{"formula": "KH3P2O6", "sg": "P21/c", "xc": "r2SCAN with spin–orbit coupling", "hole-band spin splitting [meV]": 0.00, "coefficient α of the SOC-induced valence-band spin splitting [eV Å]": 0.00, "spin-splitting energy ΔE (CB) [meV]": 0.00, "conduction-band spin-splitting coefficient α [eV Å]": 0.00}
{"formula": "SrSb2", "sg": "P21/m", "xc": "r2SCAN+rVV10", "Sr 4d PDOS at E_F (states/eV/Sr atom)": 0.017, "Sb 5s PDOS at E_F (states/eV/Sb atom)": 0.004, "Sb 5p PDOS at E_F (states/eV/Sb atom)": 0.032}
{"formula": "Ni4Zn3Ga2", "sg": "C2/m, monoclinic", "xc": "r2SCAN", "nearest-neighbour spacing d(Zn–Zn) [Å]": 2.43, "nearest-neighbour Ni–Ga distance [Å]": 2.44, "nearest-neighbour Ni–Zn distance [Å]": 2.49}
{"formula": "Sr2Pt2In", "sg": "Immm, orthorhombic", "xc": "r2SCAN", "magnitude of C_Q(In) [MHz]": 308, "highest In NQR frequency [MHz]": 50.7}